r2SCAN on HSE06 geometries predicts that Sr on Zr's site next to a vacancy of O in monoclinic ZrO2 (space group P21/c) (charge +1, spin 1/2, on the O site with 3 Zr at a mean 2.09 Å, about C1 symmetry, nucleus: O with 3 Zr at 2.10 to 2.19 Å, 1 O at 2.24 Å and 1 Sr at 2.40 Å, 2.24 Å from the atom with the most spin) (remark: this charge is never the stable one) has a ¹⁷O quadrupolar coupling constant C$_{Q}$ of -2.76 MHz and an atomic spin population (Voronoi partitioning) of 0.214 electrons.
r2SCAN on HSE06 geometries predicts that Li on Ga's site in beta-Ga2O3 (space group C2/m) (charge -1, spin 1/2, on the Ga site with 4 O at a mean 1.84 Å, about Cs symmetry, nucleus: O with 2 Ga at 2.01 Å and 1 Li at 2.03 Å, with the most spin) has a ¹⁷O quadrupolar coupling constant C$_{Q}$ of -12.7 MHz and an atomic spin population (Voronoi partitioning) of 0.823 electrons.
r2SCAN on HSE06 geometries predicts that substitutional Ca on the Hf site complexed with substitutional C on the O site in monoclinic hafnium oxide (space group P2$_{1}$/c) (charge 0, spin 1, on the O site with 3 Hf at a mean 2.08 Å, about C1 symmetry, nucleus: O with 1 C at 1.33 Å, 2 Hf at 2.11 to 2.80 Å and 1 Ca at 2.25 Å, 1.33 Å from the atom with the most spin) has a ¹⁷O quadrupolar coupling constant C$_{Q}$ of -6.24 MHz and an atomic spin population (Voronoi partitioning) of 0.267 electrons.
r2SCAN on HSE06 geometries predicts that substitutional N on the O site complexed with substitutional N on the O site in InGaZnO$_{4}$ (IGZO) (space group P2/m) (Ga and Zn ordered in rows, charge -1, spin 1/2, on the O site with 2 Ga and 2 Zn at a mean 2.03 Å and the O site with 2 Ga and 2 Zn at a mean 2.03 Å, about C1 symmetry, nucleus: O with 1 Ga at 1.84 Å and 2 Zn at 1.92 to 2.02 Å, 2.83 Å from the atom with the most spin) (remark: the sign means little, as η is near 1) has a ¹⁷O quadrupolar coupling constant C$_{Q}$ of 3.79 MHz.
r2SCAN on HSE06 geometries gives substitutional Ti on the Mg site complexed with substitutional B on the Mg site in MgO (magnesium oxide) (charge +1, spin 1, about C1 symmetry, nucleus: O with 4 Mg at 2.01 to 2.08 Å and 1 Ti at 2.08 Å, 2.08 Å from the atom with the most spin) a ¹⁷O quadrupolar coupling constant C$_{Q}$ of 1.58 MHz and an atomic spin population (Voronoi partitioning) of 0.024 electrons.
DD-PBE0 on HSE06 geometries gives substitutional Mo on the Zn site in ZnO (zinc oxide) (charge +3, spin 1/2, about Cs symmetry, nucleus: O with 4 Zn at 1.94 to 1.98 Å, 4.02 Å from the atom with the most spin, mean of 2 alike) (remark: the sign means little, as η is near 1) a ¹⁷O quadrupolar coupling constant C$_{Q}$ of -0.35 MHz.
r2SCAN on HSE06 geometries predicts that the H interstitial complexed with substitutional Zn on the Al site in α-alumina (space group R$\bar{3}$c) (charge +1, spin 1/2, about C1 symmetry, nucleus: O with 3 Al at 1.89 to 1.98 Å, with the most spin) has a ¹⁷O quadrupolar coupling constant C$_{Q}$ of -9.63 MHz and an atomic spin population (Voronoi partitioning) of 0.609 electrons.
r2SCAN on HSE06 geometries predicts that a missing O atom complexed with substitutional La on the Zr site in ZrSiO$_{4}$ (zirconium silicate) (space group I4$_{1}$/amd) (charge 0, spin 1/2, about Cs symmetry, nucleus: O with 1 Si at 1.61 Å, 1 Zr at 2.18 Å and 1 La at 2.31 Å, 5.7 Å from the atom with the most spin) (remark: this charge is never the stable one) has a ¹⁷O quadrupolar coupling constant C$_{Q}$ of -2.66 MHz and an atomic spin population (Voronoi partitioning) of 0.005 electrons.
r2SCAN on HSE06 geometries predicts that the Cu interstitial complexed with substitutional Ge on the Si site in quartz (silica) (space group P3$_{2}$21) (charge 0, spin 1/2, about C1 symmetry, nucleus: O with 1 Si at 1.61 Å, 1 Cu at 1.93 Å and 1 Ge at 2.09 Å, 1.93 Å from the atom with the most spin) (remark: this charge is never the stable one) has a ¹⁷O quadrupolar coupling constant C$_{Q}$ of -2.89 MHz and an atomic spin population (Voronoi partitioning) of 0.189 electrons.
r2SCAN on HSE06 geometries gives substitutional Zr on the Y site complexed with substitutional F on the O site in cubic yttrium oxide (charge +1, spin 1/2, on the Y site with 6 O at a mean 2.28 Å, about C1 symmetry, nucleus: O with 1 Zr at 2.25 Å and 3 Y at 2.29 to 2.34 Å, 2.25 Å from the atom with the most spin) (remark: the sign means little, as η is near 1) a ¹⁷O quadrupolar coupling constant C$_{Q}$ of 0.78 MHz.
r2SCAN on HSE06 geometries predicts that substitutional Ag on the Ti site in rutile titanium dioxide (space group P4$_{2}$/mnm) (charge 0, spin 1/2, about D2h symmetry, nucleus: O with 3 Ti at 1.95 to 1.97 Å, 4.54 Å from the atom with the most spin, mean of 2 alike) (remark: this charge is never the stable one) has a ¹⁷O quadrupolar coupling constant C$_{Q}$ of 1.28 MHz and an atomic spin population (Voronoi partitioning) of 0.012 electrons.
r2SCAN on HSE06 geometries predicts that substitutional F on the O site complexed with substitutional Al on the Ge site in alpha-quartz germanium dioxide (charge -1, spin 1/2, about C1 symmetry, nucleus: O with 2 Ge at 1.73 to 1.79 Å, 1.79 Å from the atom with the most spin, the lower in isotropic coupling's size of 2 such) (remark: this charge is never the stable one) has a ¹⁷O quadrupolar coupling constant C$_{Q}$ of -6.95 MHz and an atomic spin population (Voronoi partitioning) of 0.087 electrons.